- (10-10)-oriented LaCl3 surface, top La atom (originally bonded to 8 Cl) carrying 3 SCH3 (the surface has 3 Cl fewer), 1.96 nm² surface cell: r²SCAN+rVV10 atomic charge of La from Bader analysis 2.06 e, overall QTAIM (Bader) charge of the ligands -1.78 e, displacement of the La atom away from the surface 0.04 Å, shortest bond distance from the La atom to the surface 2.90 Å, number of bonds anchoring the lanthanum atom to the surface that remain 5